Simulation summary

Formula & Symmetry & Case & Method & Remark & Result \\
\hline
Fe2Zr3Si4 & C2/m & (010) surface, 3.9 Å film & DFT-r2SCAN & - & vacuum work function 3.66 eV \\
monoclinic Bi₂Ge₂O₇ & C2/m & - & DFT-PBEsol & - & volume 14.9 A^3/atom \\
cubic Ta₃Al₂C & P4₁32 & Ti(Ta) center, 1 in 12 & DFT-HSE06 & - & theoretical energy separation between the highest filled and lowest empty states 0.000 eV \\
Ta2Pt2SiGe & Pmn21 & - & optPBE-vdW & doubtful: it includes the strain energy of another functional's geometry & E_form -0.47 eV per atom \\
Ti5Al2CN2 & R-3m & Pb substituting for Ti (next to 6 N), 1 in 20 & DFT-r2SCAN & - & a 3.062 Å; unit-cell edge length c 48.65 Å; mean dopant-site bond length (CN = 6) 2.411 Å; relative change in volume per atom 4.117 % \\
orthorhombic Y₇Pt₂Se₂ & Imm2 & V(Y)[0] center (next to 2 Pt and 2 Se), 33-atom cell & DFT-PBEsol & - & density of electronic states g(E) within roughly 0.4 eV on either side of the Fermi level 0.847 states/eV per atom \\
orthorhombic VCr₅ & Cmmm & (010) facet, 6.0 Å film & r2SCAN+rVV10 & - & vacuum work function 5.03 eV \\
MoIr3Al2 & P4/mmm & - & MACE-MPA-0 (machine-learned potential) & - & isotropic shear modulus μ (Hill approximation) 147.9 GPa; polycrystalline Young's modulus (Hill) 380.1 GPa; C11 568.1 GPa; C12 159.6 GPa; C13 220.8 GPa; C33 357.2 GPa \\